{"formula": "amorphous ternary oxide containing gallium and zinc in a mole ratio of 1 to 1", "case": "O atom (bonded to 1 Ga and 3 Zn; to 1 Ga and 2 Zn without the defect; 3.10 Å from the defect) at interstitial H (charge -1; as H on metal; nearest metals Zn at 1.6 Å, Zn at 1.7 Å, Ga at 2.8 Å, Ga at 3.3 Å and Zn at 3.4 Å)", "xc": "DFT (r2SCAN)", "remark": "such values missed their lab check; a learned potential made the glass; usually not the lowest form at this charge; includes a lasting rearrangement of the glass; the sign means little, as η is near 1", "¹⁷O NMR quadrupolar coupling parameter C_Q [MHz]": -2.39, "η (EFG)": 0.95}
{"formula": "amorphous In-Zn oxide (In:Zn = 1:2)", "case": "O atom (bonded to 3 In and 1 Zn at 1.99 to 2.32 Å), defect-free, quenched sample 5", "xc": "DFT (r2SCAN)", "remark": "such values missed their lab check; a learned potential made the glass; the sign means little, as η is near 1", "¹⁷O NMR quadrupolar coupling parameter C_Q [MHz]": -3.75, "η (EFG)": 0.92}